Computed values

Ba2Nb5O9 (P4/mmm), Lu substituting for Ba, 1 in 4 by DFT-HSE06 → near-Fermi-level density of states (DOS, window half-width ≈ 0.4 eV) 0.162 states/eV per atom
Mg2Au3Cu (Cmmm) by DFT-PBEsol (remark: doubtful) → near-Fermi-level density of states (DOS, window half-width ≈ 0.4 eV) 0.267 states/eV per atom
hexagonal RuWHfC (No. 187) by HSE12s → near-Fermi-level density of states (DOS, window half-width ≈ 0.4 eV) 0.412 states/eV per atom
L12 zirconium trialuminide (No. 221) by HSEsol → near-Fermi-level density of states (DOS, window half-width ≈ 0.4 eV) 0.368 states/eV per atom
tetragonal Ni₅PdSe₈ (No. 119), neutral vacancy on the Ni sublattice (V_Ni) (6-fold site), 28 atoms/cell by DFT-PBEsol → near-Fermi-level density of states (DOS, window half-width ≈ 0.4 eV) 0.609 states/eV per atom
L12 Mn₃Ge (No. 221), Co atom occupying a Mn lattice site (Co_Mn), on 1 of 24 sublattice sites by DFT-r2SCAN → near-Fermi-level density of states (DOS, window half-width ≈ 0.4 eV) 0.718 states/eV per atom, degree of spin polarisation around EF -30.51 %, total magnetic moment per cell 72.48 μ_B, largest local magnetic moment (spin contribution) 3.311 μ_B
CrB-type niobium monoboride by r²SCAN+rVV10 → near-Fermi-level density of states (DOS, window half-width ≈ 0.4 eV) 0.228 states/eV per atom
monoclinic TaCs₂Br₂I₄ (No. 12), Rb atom occupying a Cs lattice site (Rb_Cs), on 1 of 8 sublattice sites by DFT-r2SCAN → near-Fermi-level density of states (DOS, window half-width ≈ 0.4 eV) 0.710 states/eV per atom